Rb2ZnO2 (Ibam, orthorhombic) | r²SCAN+D3(BJ) | static εr 10.9
orthorhombic beryllium silicon nitride, under biaxial strain of +1.6% in the (001) plane, other dimensions fixed | r²SCAN | static εr 8.8
SrAlGaSe4 (Ama2, orthorhombic), cell parameters taken from BaAlGaSe4 | r²SCAN | static εr 11.0
KSrRhH6 (F-43m, cubic), under biaxial strain of +3% in the (110) plane | r²SCAN | static εr 8.5
CdBe7S5Se3 (P3m1), +1.5% biaxial strain in the (0001) plane, other dimensions held | GGA-PBEsol | static εr 8.2
LaCN2F (P2_1/m, monoclinic) | r²SCAN | static εr 13.3
MgZnCdSeTe2 (C2, monoclinic) | GGA-PBEsol (remark: doubtful) | static εr 10.2
weberite strontium pyroantimonate, under biaxial strain of -1.6% in the (001) plane | GGA-PBEsol | static εr 15.0
MgGa2HfO6 (R3, rhombohedral), uniaxial [11-20] strain of -2.4% | r²SCAN | static εr 14.8
AgAlSnTe3S (P1, triclinic) | r²SCAN | static εr 11.4
germanium disulfide (GeS2) (Fdd2, orthorhombic) | r²SCAN | static εr 6.3
copper zinc silicon sulfide (Cu2ZnSiS4) (Pc, monoclinic), uniaxial [100] strain of +2% | r²SCAN | static εr 8.9
HfTiN2O (I4mm, tetragonal) | GGA-PBEsol | static εr 24.8
YSc3O8 (Cm) | GGA-PBEsol | static εr 13.3
Na2Ga2O2SSe (Pm), -2% biaxial strain in the (001) plane | GGA-PBEsol | static εr 7.3
NaBC (P6_3/mmc, hexagonal), under biaxial strain of +3% in the (0001) plane, other dimensions fixed | DFT-LDA | static εr 12.4